Simulation summary

CoNi3Ag4 in R3m / DFT-PBEsol / formation energy: 0.29 eV/atom
triclinic Mg3S5SeZn3 in P1, no. 1, -2.4% uniaxial strain along [100] / DFT-HSE06 / calculated smallest direct gap: 3.645 eV / energy relative to the unstrained cell: 2.784 meV/atom / uniaxial stress, positive in tension: -1.609 GPa